According to DFT (r2SCAN), Ni2InGe [P21/c] has a magnetic moment of 0.0 Bohr magnetons per atom.
At the DFT (PBEsol) level, Zr2GeN [P63/mmc] shows a magnetic moment of 0.0 Bohr magnetons per atom.
According to DFT (r2SCAN), Mn2CoPb3 [Cmmm] has a magnetic moment of 1.5 Bohr magnetons per atom.
According to hybrid DFT (HSE06), MgGaO(BO3) [Pnma] has a magnetic moment of 0.0 Bohr magnetons per atom.
According to r2SCAN+U, rutile SnO2 [P42/mnm] has a magnetic moment of 0.0 Bohr magnetons per atom.
According to optB86b-vdW, HfTeSe4 [P2/m] has a magnetic moment of 0.0 Bohr magnetons per atom.
According to r2SCAN+rVV10, Sc6Ru7Ga16 [Fm-3m] has a magnetic moment of 0.0 Bohr magnetons per atom.
At the hybrid DFT (HSE06) level, CoNb2O6 [P42/mnm] shows a magnetic moment of 0.0 Bohr magnetons per atom.
According to DFT (r2SCAN), V4Ga2N [I41/amd] has a magnetic moment of 0.3 Bohr magnetons per atom.
At the DFT (r2SCAN) level, CaAgGe [P-62m] shows a magnetic moment of 0.0 Bohr magnetons per atom.
At the r2SCANh level, Ca3SnTe4 [R-3m] shows a magnetic moment of 0.0 Bohr magnetons per atom.
According to r2SCAN+rVV10, Lu2CTe [P63/mmc] has a magnetic moment of 0.0 Bohr magnetons per atom.
According to DFT (r2SCAN), Ni3Si2 [Cmcm] has a magnetic moment of 0.0 Bohr magnetons per atom.
According to DFT (r2SCAN), KPt6AgB2 [P6/mmm] has a magnetic moment of 0.0 Bohr magnetons per atom.
According to DFT (r2SCAN), Nb2Fe3Ir [P63/mmc] has a magnetic moment of 0.0 Bohr magnetons per atom.
According to DFT (r2SCAN), Sc3Cu3Sb4 [I-43d] has a magnetic moment of 0.0 Bohr magnetons per atom.
According to r2SCAN+rVV10, TlBSe3 [Cc] has a magnetic moment of 0.0 Bohr magnetons per atom.
According to r2SCAN+rVV10, GeC6P2H18Cl4 [P21/c] has a magnetic moment of 0.0 Bohr magnetons per atom.
According to DFT (r2SCAN), Zr3NiO [Cmcm] has a magnetic moment of 0.0 Bohr magnetons per atom.
According to DFT (PBEsol), NaPt3B [P6/mmm] has a magnetic moment of 0.0 Bohr magnetons per atom.
According to r2SCAN+rVV10, Sc2SnS [R-3m] has a magnetic moment of 0.0 Bohr magnetons per atom.
According to DFT (r2SCAN), Co3Ga2 [P4/mmm] (remark: the magnetic order is undecided) has a magnetic moment of 0.5 Bohr magnetons per atom.
At the hybrid DFT (HSE06) level, Cu2CdGeSeS3 [Cm] shows a magnetic moment of 0.0 Bohr magnetons per atom.
According to DFT (PBEsol), Bi4InTe7 [P-3m1] has a magnetic moment of 0.0 Bohr magnetons per atom.
At the DFT (r2SCAN) level, InPaO4 [I41/amd] shows a magnetic moment of 0.0 Bohr magnetons per atom.
According to DFT (r2SCAN), Y15WPt16P16 [Fmm2] (remark: the magnetic order is undecided) has a magnetic moment of 0.0 Bohr magnetons per atom.
At the DFT (r2SCAN) level, AlAsO4 [P3121] shows a magnetic moment of 0.0 Bohr magnetons per atom.
According to DFT (r2SCAN), TiPd2Cu [I4/mmm] has a magnetic moment of 0.0 Bohr magnetons per atom.
According to DFT (r2SCAN), Ca7GaNb8F48 [P-1] (remark: the magnetic order is undecided) has a magnetic moment of 0.1 Bohr magnetons per atom.
At the DFT (r2SCAN) level, Na4Sn3S8 [C2/c] shows a magnetic moment of 0.0 Bohr magnetons per atom.
At the DFT (r2SCAN) level, Ba3Mg4Sn4 [Immm] shows a magnetic moment of 0.0 Bohr magnetons per atom.
At the DFT (r2SCAN) level, perovskite LaScO3 shows a magnetic moment of 0.0 Bohr magnetons per atom.